DFT results

crystal & space group & system & functional & result & lab value \\
\hline
SiC & P3m1, No. 156 & - & DFT-HSE06 & calculated largest energy gap near the Fermi level 2.655 eV; calculated HOMO-LUMO energy gap ΔE_HL 2.655 eV & SiC (4H, P63mc): band gap = 3.26 eV (300 K) \\
Ca2Hf3O8 & C2/m, No. 12 & (100) face, 15.7-Å-thick slab & DFT-HSE06 & EA 0.62 eV & - \\
GeBi2Te4 & R-3m, No. 166 & substitutional silver impurity at the bismuth site (Ag_{Bi}), 1/8 substitution & rVV10 & substitution energy 1.24 eV & - \\
MgScSe2 & R3m, No. 160 & substitutional sulfur impurity at the selenium site (S_{Se}) (site 1 of 2), 1/14 substitution & DFT-r2SCAN & electronic DOS in a window of about ±0.4 eV centered on the Fermi energy 0.505 states/eV per atom & - \\